Computed values

At the hybrid DFT (HSE06) level, PtRu₂Sc₃ (#164) shows a density of states within about 0.4 eV of the Fermi energy of 0.333 states/eV per atom.
At the HISS level, Zn₂CdSSe₂ (100) (#119) (d_slab = 10.0 Å) shows a calculated energy gap of 2.90 eV.
At the hybrid DFT (HSE06) level, Sn substituting for Zn in zinc-blende ZnS (F-43m) (1 in 16) shows a length of lattice vector a of 5.489 Å, a mean dopant-site bond length (CN = 4) of 2.722 Å and an atomic volume change ΔΩ/Ω_0 of 3.556 %.
According to rVV10, a sheet of ReTl₂Br₆ (#12) (2 layers thick) (remark: not the ground state; doubtful) has a direction-averaged hole mass m_h (harmonic mean) of 1.491 m_e.
At the DFT (r2SCAN) level, Zn₄STe₃ (#121) shows a CBM effective mass of 0.14 m_e.
According to hybrid DFT (HSE06), Ag₂MgSiSSe₃ (010) (#8) (d_slab = 12.2 Å) has an average nearest-neighbor distance of 2.343 Å, a slab thickness between the outermost nuclei of 12.08 Å and a minimum nearest-neighbour distance of 2.155 Å.
At the optB86b-vdW level, InZnSc (#186) shows a density of states within about 0.2 eV of the Fermi energy of 0.257 states/eV per atom.
According to DFT (r2SCAN), TaCrC₂ (110) (#123) (d_slab = 6.5 Å) (remark: doubtful) has a magnetization M of 0.57 μ_B/atom.
According to PET-MAD-S 1.6 (machine-learned potential), SnPdS (#29) has a frequency of the lowest Γ-point optical mode (negative values denote imaginary frequencies) of 83.05 cm-1.
At the optB88-vdW level, Ge-site Sb (Sb(Ge)) in Ni₄La₂GeP₃ (#115) (1-in-4 replacement) (remark: doubtful: it includes the strain energy of another functional's geometry) shows an energy of substitution of 0.83 eV.
According to hybrid DFT (HSE06), Sr2PtCu3As4 (P-4m2) has a density of states within about 0.4 eV of the Fermi energy of 0.324 states/eV per atom.
According to PBEsol+DMFT, TiZrGe (001) (#139) (d_slab = 7.4 Å) has a maximum PM-phase persistent d-shell moment of 0.315 Bohr magnetons, an instantaneous d-shell moment (maximum over sites) of 1.645 Bohr magnetons and a quasiparticle mass enhancement of 1.179.
According to r2SCAN+SOC, the (100) surface of NbWMo (I4mm) (11.1 Å film) has a work function φ of 4.06 eV.
At the MACE-MPA-0 (machine-learned potential) level, Fe3Co2Ni3B4 (Cm) shows an E_form of -0.26 eV per atom.
According to hybrid DFT (HSE06), wurtzite-stannite CdCu₂GeSe₄ has a calculated energy gap between occupied and unoccupied states of 0.945 eV.
According to DFT (LDA), a sheet of MoWS₄ (#8) (2 layers thick) has a cleaving energy of 0.33 J/m^2.